First-principles data

r2SCAN meta-GGA run on a Si dangling bond (backed by two C and one N) with added H near the interface of nitrided SiO2 on 4H-SiC(11-20), 0.7 Å into the 4H-SiC from interface 2 (remark: one site in one model; this method missed its lab check) finished: Si–H separation at charge state 0 = 1.474 Å, harmonic Si-H stretching-mode wavenumber (q = 0) = 2272 cm^-1, anharmonic ν̃(Si–H) stretch, charge state 0 = 2209 cm^-1, harmonic Si-D stretching-mode wavenumber in the 0 charge state = 1635 cm^-1, Si-D stretch frequency including anharmonicity, defect charge 0 = 1602 cm^-1
ωB97X-D3(BJ) run on gaseous n-Si4H10, name: tetrasilane finished: d(Si-H) = 1.488 Å, Si–Si bond distance = 2.328 Å
r2SCAN meta-GGA run on Si dangling bond (backed by three O) with added H near the interface of SiO2 on Si(001) (model 4), at a depth of 3.8 Å in amorphous SiO2 from interface 1 (remark: one site in one model; this method missed its lab check) finished: Si–H separation at charge state 0 = 1.461 Å, harmonic Si-H stretching-mode wavenumber (q = 0) = 2338 cm^-1, anharmonic ν̃(Si–H) stretch, charge state 0 = 2273 cm^-1, harmonic Si-D stretching-mode wavenumber in the 0 charge state = 1682 cm^-1, Si-D stretch frequency including anharmonicity, defect charge 0 = 1648 cm^-1